At the r2SCAN ΔSCF on r2SCAN+rVV10 geometries level, a surface Si atom (bonded to 3 N, and to O of the adsorbate; 1.7 Å below the adsorbate-free surface's top heavy atom) beside reacted O3 (split into O (on N) and O2 (on Si)) on amorphous Si₃N₄ surface with F and NH densities of 4.3 and 4.3 nm⁻², respectively (surface concentration Γ = 0.86 nm⁻²) (remark: its lab check passed, but had no case like this; one small patch, and a learned potential made the glass; the surface is metastable, as it has a lower form; other products may be lower) shows a core-level Si 2p3/2 binding energy (from the vacuum level of the adsorbate-free surface, calibrated to one measured line) of 107.12 eV, a core-level Si 2p3/2 binding-energy shift (relative to the substrate's own line) of 0.11 eV, an initial-state part of the Si 2p3/2 shift (relative to the substrate's own line) of -0.02 eV and a final-state (screening) part of the Si 2p3/2 shift (relative to the substrate's own line) of 0.13 eV.